With r2SCAN ΔSCF on r2SCAN+rVV10 geometries, we obtain for a C atom (bonded to 3 H and Al; one of 2 alike) of intact adsorbed AlMe2F on (101) surface of α-cristobalite SiO2 with a single-silanol density of 4.9 nm⁻² (areal coverage of 0.61 per square nanometer) (remark: its lab check passed, but had no case like this) a core-level C 1s binding energy (from the vacuum level of the adsorbate-free surface, calibrated to one measured line) of 288.80 eV.